Computed values

- trigonal ScPdP (space group P31m): r2SCAN meta-GGA a 6.600 Å, length of lattice vector c 3.780 Å
- tetragonal CaAg2Zn2 (space group I4/mmm): r2SCAN meta-GGA a 4.225 Å, length of lattice vector c 11.20 Å, calculated density 6.422 g cm⁻³, average nearest-neighbor distance 2.679 Å, shortest interatomic distance 2.449 Å
- MgY2S3, thin film exposing the (100) face, t_film ≈ 8 Å, surface ∥ parent {110}_cubic: DFT (PBEsol) a 3.794 Å, lattice constant b 16.33 Å, average nearest-neighbor distance 2.594 Å, out-of-plane distance between the outermost atoms 5.896 Å
- monoclinic AlGaS2Te (space group Cm): HSE06 hybrid DFT a 13.38 Å, lattice constant b 3.773 Å, length of lattice vector c 5.440 Å, calculated density 3.813 g cm⁻³, average nearest-neighbor distance 2.355 Å, mean Te–neighbor distance (2 nearest neighbors) 2.527 Å
- cubic double perovskite Sr2AlNbO6, Ta_Sr, sublattice concentration 1/8: HSE06 hybrid DFT a 7.778 Å, volume change per atom 0.302 %
- cubic Ti3Ga2O (space group P4_132), Al_Ga, sublattice concentration 1/8: r2SCAN meta-GGA a 6.829 Å, average distance from the dopant site to its 12 nearest neighbors 2.770 Å, volume change per atom 0.267 %
- orthorhombic Y4As3Te (space group Pmmm): r2SCAN meta-GGA a 4.161 Å, lattice constant b 5.919 Å, length of lattice vector c 8.383 Å
- hexagonal Ni12CrGe5 (space group P-62m), far configuration: r2SCAN meta-GGA a 6.926 Å, length of lattice vector c 10.01 Å, minimum Cr–Cr separation 5.003 Å
- monoclinic Sr3PtPd8 (space group C2/m): r2SCAN meta-GGA a 9.475 Å, lattice constant b 5.471 Å, length of lattice vector c 9.477 Å
- η-UO3, Se_O (site 1 of 3), sublattice concentration 1/24: DFT (PBEsol) a 5.199 Å, lattice constant b 5.562 Å, length of lattice vector c 7.567 Å, mean separation between the doped site and its nearest neighbour (NN) 2.591 Å, volume change per atom 3.631 %
- orthorhombic TiTa2NbCo8 (space group Pmm2): r2SCAN meta-GGA a 4.763 Å, lattice constant b 4.769 Å, length of lattice vector c 6.736 Å
- hexagonal WSi2 (space group P6_222), Te_W, sublattice concentration 1/9: r2SCAN meta-GGA a 4.665 Å, length of lattice vector c 6.667 Å, average distance from the dopant site to its 10 nearest neighbors 2.787 Å, volume change per atom 4.651 %